elementary step CH3CH(CH3)OH(ads) → CH3CH(CH3)O(ads) + H(ads) on Mo(110) at a toluene precoverage of 1.1 nm⁻², cell cross-section 1.75 nm^2; harmonic transition-state theory on rev-vdW-DF2 (remark: this method missed its lab check on clean surfaces' barriers; any barrier to entering the layer is left out; may be too fast, as any rise to the separated fragments isn't counted); common logarithm of the reaction probability per surface collision from the gas phase at 300 °C, layer blocking not included 0.0
HZO (HfZrO4) (#7), interstitial oxygen paired with tungsten substituting for hafnium (O_i–W_Hf), polar orthorhombic phase, Hf and Zr in alternate (001) planes, charge +1, spin 1/2, about C1 symmetry, nucleus: Hf with 7 O at 2.02 to 2.25 Å, 3.14 Å from the atom with the most spin; r²SCAN on HSE06 geometries (remark: hardly checked against measurements for such a metal; this charge is never the stable one; the isotropic part lacks core polarization); isotropic hyperfine coupling constant of ¹⁷⁷Hf -2.84 MHz; ¹⁷⁷Hf anisotropic hyperfine parameter b (A∥ = a + 2b) -0.15 MHz
HfSiO4/Si(001), Si dangling bond (backed by two Si and one O) (charge +1; 1.1 Å into the Si from the interface; nearest its centre are Si at 0.0 Å, O at 1.6 Å and Si at 2.3 Å) in a stack; PBEsol on HSE06 geometries (remark: atoms' shifts narrowly missed their lab check; one small model of the interface); initial-state Si 2p binding energy shift due to the defect, for a single atom 4.0 Å from the defect centre 0.23 eV; initial-state O 1s binding energy shift due to the defect, for a single atom 4.1 Å from the defect centre 0.31 eV
a-InGaZnO (In:Ga:Zn = 1:4:1), O atom (bonded to 3 Ga; 3.02 Å from the defect) at interstitial H (charge +1; as a hydroxyl; nearest metals Ga at 2.4 Å, Ga at 2.4 Å, Ga at 2.8 Å, Zn at 2.9 Å and Ga at 3.0 Å); DFT (r2SCAN) (remark: such values missed their lab check; a learned potential made the glass; the sign means little, as η is near 1); C_Q (e²qQ/h) of ¹⁷O 3.21 MHz; EFG asymmetry parameter η 0.99
trivalent carbon defect bonded to three silicon atoms near the interface of SiO2 on the polar faces of 4H-SiC, 0.8 Å into the 4H-SiC from interface 2, the C face, (000-1), of 4H-SiC against SiO2, total charge 0, reaction: C-H + H2O → C-OH + H2; HISS (remark: one path at one site in one model; not checked against measurements); initial-state energy relative to the isolated neutral passivated site and gas-phase H2O -0.17 eV; energy of the final state with respect to the neutral passivated site alone and a free H2O molecule 2.30 eV
bare TiN (100) substrate, surface Ti atom (bonded to 5 N, and to N of the adsorbate; level with the adsorbate-free surface's top heavy atom; one of 3 alike) beside the adsorbed product of the step Ta(NtBu)(NEt2)3 → Ta(NtBu)(NEt2)2* + NEt2*, θ = 0.86 nm⁻²; r²SCAN+rVV10 (remark: the product may have lower forms); minimum bond distance r_min(Ti–N) 2.05 Å; length of the longest titanium–nitrogen bond 2.20 Å; Ti–N bond length to the adsorbate 2.30 Å
H2 adsorbate on the Al termination of Al3Ta(110) with an existing CH3 adlayer (8.6 CH3 nm⁻²), cell cross-section 1.4 nm^2; optB88-vdW//rev-vdW-DF2 (remark: the same calculation in rev-vdW-DF2 missed its lab check on clean surfaces; the layer has a lower arrangement that the search missed); E_ads (negative if bound) -0.08 eV; weakening of adsorption relative to the clean surface (positive if weaker) -0.01 eV
antipolar o-ZrO2 (Pbca) doped with 6.25 cat.% Y and with Cl on 3.12% of the anion sites, relaxed lattice parameters and positions (zero stress), one Zr30Y2O62Cl2 SQS, no configurational averaging; DFT (r2SCAN) (remark: not checked against measurements); shortest lattice parameter of the pseudocubic cell 5.099 Å; intermediate pseudocubic lattice constant 5.142 Å; longest edge of the pseudocubic cell 5.312 Å